Within the study of a defect (r²SCAN, against HSE06's band edges), the Si_Se defect in ordered CuInSe₀.₅S₁.₅ in C2 is found to have an energy of formation of the defect with the Fermi energy at the gap centre, in the growth limit that favours it of 2.20 eV and a ΔH_f of the defect at E_F = E_VBM + E_g/2 on its energetically preferred site, in its most favorable growth limit of 2.20 eV.
Within the study of a defect (r²SCAN, against HSE06's band edges), interstitial P in SrNb8O14 in Pbam is found to have an energy of formation of the defect with the Fermi energy at the gap centre, in the growth limit that favours it of 4.45 eV and a ΔE_f of the interstitial (E_F at mid-gap, μ of the pure element) of 3.24 eV.
Within the study of a defect (r²SCAN+rVV10, against HSE06's band edges, with one trapped carrier's self-interaction removed), the Au_Zn defect in ordered Mg₀.₅Zn₀.₅Te in P4̄m2 is found to have an energy of formation of the defect with the Fermi energy at the gap centre, in the growth limit that favours it of 0.52 eV.
Within the study of a defect (r²SCAN, against HSE06's band edges), the Fᵢ defect in ordered Ge₀.₁₂₅Si₀.₈₇₅O₂ in P3₁21 is found to have an energy of formation of the defect with the Fermi energy at the gap centre, in the growth limit that favours it of 1.44 eV and a ΔE_f of the interstitial (E_F at mid-gap, μ of the pure element) of -1.11 eV.
Within the study of a defect (r²SCAN, against HSE06's band edges), the Coᵢ defect in Zn₃Mo₂O₉ in P2₁/m is found to have an energy of formation of the defect with the Fermi energy at the gap centre, in the growth limit that favours it of 1.26 eV and a ΔE_f of the interstitial (E_F at mid-gap, μ of the pure element) of 0.89 eV.
Within the study of a defect (r²SCAN, against HSE06's band edges), the Pd_Sc defect in Y₃ScO₆ in Ia3̄ is found to have an energy of formation of the defect with the Fermi energy at the gap centre, in the growth limit that favours it of 1.29 eV.
Interstitial N in CuHg2AlS4 in I-4 was studied in the study of a defect (r²SCAN, against HSE06's band edges), where its energy of formation of the defect with the Fermi energy at the gap centre, in the growth limit that favours it equals 3.44 eV and its ΔE_f of the interstitial (E_F at mid-gap, μ of the pure element) equals 2.41 eV.
P on Se's site in Al4C2SeS in I-4 was studied in the study of a defect (r²SCAN, against HSE06's band edges), where its energy of formation of the defect with the Fermi energy at the gap centre, in the growth limit that favours it equals 1.33 eV and its ΔH_f of the defect at E_F = E_VBM + E_g/2 on its energetically preferred site, in its most favorable growth limit equals 1.33 eV.
The Zn_Ti defect in ordered inverse spinel zinc orthotitanate was studied in the study of a defect (r²SCAN, against HSE06's band edges), where its energy of formation of the defect with the Fermi energy at the gap centre, in the growth limit that favours it equals 1.28 eV.
Within the study of a defect (r²SCAN, against HSE06's band edges, with one trapped carrier's self-interaction removed), interstitial Cu in Ga2Al4O9 in P-3c1 is found to have an energy of formation of the defect with the Fermi energy at the gap centre, in the growth limit that favours it of 4.56 eV and a mid-gap formation enthalpy ΔH_f of the Cu interstitial (Δμ_Cu = 0 relative to the element) of 4.56 eV.
The Coᵢ defect in La₃BiO₆ in R3̄ was studied in the study of a defect (r²SCAN, against HSE06's band edges), where its energy of formation of the defect with the Fermi energy at the gap centre, in the growth limit that favours it equals 2.62 eV and its ΔE_f of the interstitial (E_F at mid-gap, μ of the pure element) equals 2.53 eV.
Interstitial Zn in BaSn3O4 in P-62c was studied in the study of a defect (r²SCAN, against HSE06's band edges), where its energy of formation of the defect with the Fermi energy at the gap centre, in the growth limit that favours it equals 2.14 eV and its ΔE_f of the interstitial (E_F at mid-gap, μ of the pure element) equals 1.67 eV.
Within the study of a defect (r²SCAN, against HSE06's band edges), Co on Ga's site in Ag2Ga2Se3S in C2 is found to have an energy of formation of the defect with the Fermi energy at the gap centre, in the growth limit that favours it of 0.48 eV.
Within the study of a defect (r²SCAN, against HSE06's band edges), the Mg_Ga defect in ordered In₀.₅Ga₀.₅N in I4̄2d is found to have an energy of formation of the defect with the Fermi energy at the gap centre, in the growth limit that favours it of 1.25 eV.
Within the study of a defect (r²SCAN, against HSE06's band edges), the Sc_Ge defect in Ti₃GeO₈ in C222 is found to have an energy of formation of the defect with the Fermi energy at the gap centre, in the growth limit that favours it of 0.74 eV.
The Ta_Te defect in Ga₇Te₁₀ in R32 was studied in the study of a defect (r²SCAN+rVV10, against HSE06's band edges), where its energy of formation of the defect with the Fermi energy at the gap centre, in the growth limit that favours it equals 3.99 eV.